Calculated properties

With ωB97M-V/C-PCM//B3LYP-D4 with no outer waters, we obtain for the aqueous equilibrium [Hf(OH)2(H2O)6]²⁺ + H3PO4 ⇌ [Hf(HPO4)(H2O)6]²⁺ + 2 H2O (ligand, in any protonation state: phosphate) (remark: not checked against measurements, and ωB97M-V/SMD's mean absolute error on binding constants is 8.1 log units) a log10 of the equilibrium constant at 25 °C of 3.6.

With scalar-relativistic r2SCAN, we obtain for an isolated system of one neutral krypton atom and one neutral rubidium atom (lowest electronic state found, classical scattering by the repulsive part of the potential, Rb striking Kr at rest, by laboratory energy) (remark: not checked against measurements) a nuclear stopping cross section (at 202 eV) of 535 eV Å², a nuclear stopping cross section (at 606 eV) of 915 eV Å², a nuclear stopping cross section (at 2020 eV) of 1540 eV Å² and a nuclear stopping cross section (at 6060 eV) of 2430 eV Å².

Calculations on an O-for-N substitution (O_N) in β-silicon nitride (2c (on the threefold axis) N site, charge -1, no free-carrier scattering, 1e20 defects/cm³) with r2SCAN + T-matrix and Boltzmann transport (remark: this method missed its lab check on dopants that give free carriers; this method makes the pure crystal's conductivity far too high) yield a mean phonon-defect scattering rate from the mass change alone (2 THz) of 0.00064 ns⁻¹, a mean phonon-defect scattering rate from the mass change alone (3 THz) of 0.0044 ns⁻¹, a mean phonon-defect scattering rate from the mass change alone (4 THz) of 0.0091 ns⁻¹, a mean phonon-defect scattering rate from the mass change alone (6 THz) of 0.072 ns⁻¹, a mean phonon-defect scattering rate from the mass change alone (8 THz) of 0.42 ns⁻¹ and a mean phonon-defect scattering rate from the mass change alone (12 THz) of 4.3 ns⁻¹.

Calculations on a Co-for-Rh substitution (Co_Rh) in rhodium silicide (RhSi) (Pnma) with r²SCAN (remark: it's magnetic in only some functionals) yield a relaxation volume (192-site supercell) of -3.4 Å³, a distance from the defect atom to the nearest Si atom of 2.36 Å, a Bader charge of the Co defect atom of -0.14 e and a local magnetic moment of the Co defect atom along the cell's of 0.90 μB.

With r2SCAN+rVV10, we obtain for the reaction O-H* + CoCp2 → O-Co(C5H5)* + CpH (CoCp2 = bis(cyclopentadienyl)cobalt) at a full inhibitor layer of (dimethylamino)trimethylsilane (bound by SiMe3(NMe2) + H* → SiC3H9* + C2H7N; 0.7 per nm²) on SiOCH model surface of methylated a-SiO2 (2.8 Si-CH3/nm², 1.4 OH/nm²) (1.45 nm² cell) (remark: one patch of a glass that a learned potential made; the slab may have a lower form) a Bader charge of the reacting O atom at the transition state of -1.44 e, a Bader charge of the reacting H atom at the transition state of 0.45 e, a Bader charge of the reacting Co atom at the transition state of 0.92 e and a Bader charge of the reacting C atom at the transition state of -0.19 e.

Calculations on a Si DB with three O nearest neighbours near the interface of SiO2/4H-SiC, polar faces (4.6 Å into the amorphous SiO2 from interface 1, the Si face, (0001), of 4H-SiC against SiO2, total charge 0, reaction: Si-H + HCl → Si-Cl + H2) with r2SCAN+rVV10 (remark: one path at one site in one model; not checked against measurements) yield an energy of the initial state relative to the neutral passivated site alone and HCl in the gas of -0.05 eV, an energy of the transition state relative to the neutral passivated site alone and HCl in the gas of 1.48 eV and a reaction energy from separated reactants to separated products of -0.79 eV.

Calculations on MoF5 + SiH2Cl2 → MoClF4 + SiH2ClF (gas-phase ligand exchange) with CCSD(T)//ωB97X-D3(BJ) (remark: not checked against measurements; its basis overbinds saddles with such heavy atoms, so the barrier is probably too low) yield an activation enthalpy at 298 K (from separated reactants, doublet path) of 8.5 kJ/mol.

Calculations on gaseous IrI2 (name: iridium diiodide) with B2GP-PLYP-D3(BJ)//ωB97X-D3(BJ) (remark: not checked against measurements) yield a vertical ionization energy of 8.83 eV and an adiabatic electron affinity of 3.26 eV.

With r2SCAN+rVV10, we obtain for the reaction Si-O + H2O → Si-OH + H-O of one molecule with one Si-O bond in borophosphosilicate glass (BPSG) with 3 B and 2 P atoms per 14 Si atoms (Si28B6P4O75 cell) (at one 1.62 Å bond picked for a low transition state, with the attacked Si bonded to 4 O, and the leaving O to 2 Si at an angle of 133° to the bond) (remark: the glass is a bond-switching model) a computed gap of the cell at Γ (before the molecule comes) of 5.78 eV, a computed gap of the cell at Γ (with the molecule beside it, before it reacts) of 5.75 eV, a computed gap of the cell at Γ (at the transition state) of 5.75 eV and a computed gap of the cell at Γ (in the product) of 5.71 eV.

Calculations on substitutional N on the O site in amorphous Ga-Zn-O (Ga:Zn = 1:2) (at an O site originally bonded to Ga at 1.85 Å, Zn at 1.97 Å, Zn at 2.02 Å, Zn at 2.12 Å) with HISS (remark: a learned potential made the glass; not checked against measurements, and a related check on crystals missed; one site in one model) yield a transition level below conduction band (+1/-1) of 1.60 eV and a transition level above valence band (+1/-1) of 2.06 eV.

With PBE0-D3(BJ), we obtain for the gas-phase reaction Rh(thd)(cod) → Rh(cod) + thd (cod: 1,5-cyclooctadiene, thd: 2,2,6,6-tetramethyl-3,5-heptanedionato) (remark: not checked against measurements) a bond dissociation enthalpy at 298 K of 421.3 kJ/mol and a reaction entropy at 298 K and 1 bar of 244 J/(mol K).

Calculations on a K-for-Al substitution (K_Al) in wurtzite aluminum nitride (charge -2, no free-carrier scattering, 1e20 defects/cm³, averaged over directions) with HSE06 (partly with r2SCAN force constants) + T-matrix and Boltzmann transport (remark: the same calculation in r2SCAN missed its lab check on dopants that give free carriers; the defect's scattering is probably a little low) yield a lattice thermal conductivity at 200 K of 173 W/(m K), a lattice thermal conductivity at 400 K of 98.5 W/(m K) and a lattice thermal conductivity at 600 K of 71.9 W/(m K).